Simulation summary

When CaIrP (I41md) is calculated with DFT (PBEsol), the density of states within about 0.2 eV of the Fermi level is 0.412 states/eV per atom, the shear modulus (Hill average) is 41.40 GPa, the Young's modulus (Hill average) is 111.8 GPa, the elastic constant C11 is 170.5 GPa, the elastic constant C12 is 70.29 GPa and the elastic constant C13 is 111.5 GPa. When HfZrN2O (#107) is calculated with DFT (r2SCAN), the volume is 17.5 Å³ per atom. When a platinum substitutional on indium in orthorhombic indium(II) sulfide (#58) (1 in 16) is calculated with hybrid DFT (HSE06) (remark: doubtful: it includes the strain energy of another functional's geometry), the substitution energy is 2.72 eV. We ran DFT (r2SCAN) on V2GaC MAX phase and found that its density of states within about 0.2 eV of the Fermi level is 0.568 states/eV per atom. We ran SevenNet-l3i5 (machine-learned potential) on RbKSc2As2O (#107) and found that its bulk modulus is 35 GPa. We ran DFT (r2SCAN) on a (110) slab of Cu5P2 (#72) (10.2 Å film) and found that its work function is 4.92 eV. We ran DFT (PBEsol) on a lead substitutional on indium in La3RuIn (#161) (1 in 6) and found that its density of states within about 0.4 eV of the Fermi level is 0.854 states/eV per atom. We ran PET-MAD-S 1.6 (machine-learned potential) on Li3AcBi2 (#164) (remark: without LO-TO splitting) and found that its highest zone-center phonon frequency is 322 cm⁻¹. We ran DFT-LDA on a (100) slab of BaPtAuBiSb (#11) (9.8 Å film) and found that its density of states within about 0.2 eV of the Fermi level is 0.444 states/eV per atom. We ran DFT (PBEsol) on a (110) slab of Cr4Rh4Ni5 (#87) (13.0 Å film) (remark: doubtful) and found that its net magnetic moment is 0.24 μB per atom. We ran SevenNet-0 (machine-learned potential) on a (010) slab of Zr2CoNi (#11) (4.0 Å film) and found that its surface energy is 1.69 J/m². We ran DFT (PBEsol) on TaMo7 (R-3m) (remark: without LO-TO splitting) and found that its highest zone-center phonon frequency is 234 cm⁻¹.